{"compound": "Rb2TlPaI8", "space_group": "P-1", "method": "r2SCAN+rVV10", "protactinium 5f occupation number per atom": 1.7, "mean energy of the filled protactinium 5f states measured from the valence band edge [eV]": -1.63, "iodine 5p occupation number per atom": 5.3, "mean energy of the filled iodine 5p states measured from the valence band edge [eV]": -1.73}
{"compound": "ordered Zr0.5Ti0.5Fe", "space_group": "P4/mmm", "method": "DFT-r2SCAN", "mean Bader effective charge Q_B of Zr [e]": 1.19, "mean Bader effective charge Q_B of Ti [e]": 1.18, "mean Bader effective charge Q_B of Fe [e]": -1.18}
{"compound": "LaNi4Pd", "space_group": "Cmmm", "method": "DFT-r2SCAN", "remark": "metallic, and in good metals electrons carry most of the heat", "K/μ": 2.39, "longitudinal wave speed c_L [km s⁻¹]": 5.01, "shear wave velocity [km s⁻¹]": 2.60, "v_m [km s⁻¹]": 2.91, "Debye characteristic temperature [K]": 352, "minimum phonon thermal conductivity [W/(m·K)]": 0.94}
{"compound": "Ba4AsI5", "space_group": "C2/m", "method": "DFT-HSE06", "calculated band gap E_g [eV]": 2.3}
{"compound": "CsPdTc2O8", "space_group": "C2/m", "method": "DFT-r2SCAN", "hull distance [meV/atom]": 52, "E_coh [eV atom⁻¹]": 4.80, "calculated density [g cm⁻³]": 4.23}
{"compound": "MgCdGeCl6", "space_group": "P4_2nm", "method": "r2SCAN+rVV10 shifted to the HSE06 gap", "n_∞": 1.96, "ion-clamped dielectric constant": 3.85, "refractive index at 589 nm": 2.02, "birefringence Δn at long wavelengths": 0.034, "birefringence (λ = 589 nm)": 0.031, "Abbe no.": 21}
{"compound": "SrNiBi2", "space_group": "P4/nmm", "method": "r2SCAN+rVV10", "width of the hyperbolic region [eV]": 0.05, "average interband ε₂ between 800 and 2500 nm": 19}
{"compound": "ordered K1.5Li0.5Te", "space_group": "Ibam", "method": "r2SCAN+rVV10", "hull distance [meV/atom]": 54, "E_coh [eV atom⁻¹]": 2.74, "calculated density [g cm⁻³]": 2.87, "formation energy with SOC [eV atom⁻¹]": -1.172}
{"compound": "C17H14O6S", "space_group": "P-1", "method": "r2SCAN+rVV10", "cell volume per atom [A^3/atom]": 10}
{"compound": "Hf3Co2Ga3", "space_group": "Cmcm", "method": "DFT-r2SCAN", "Co spin moment magnitude (with SOC) [μ_B]": 0.78}
{"compound": "MgAg9In2", "space_group": "P4/mmm", "method": "DFT-r2SCAN", "Drude plasma energy ħΩ_p [eV]": 7.30, "rms band velocity at the Fermi level [×10⁵ m/s]": 11.6, "product of electrical resistivity ρ and carrier mean free path λ [×10⁻¹⁶ Ω m²]": 11.2, "lowest Drude plasma frequency [eV]": 6.36, "Drude plasma energy (maximum over directions) [eV]": 7.73, "ρ × λ (best axis) [×10⁻¹⁶ Ω m²]": 10.2}
{"compound": "LiHfAl6", "space_group": "P4/mmm", "method": "DFT-r2SCAN", "formation energy from the elements [eV atom⁻¹]": -0.3}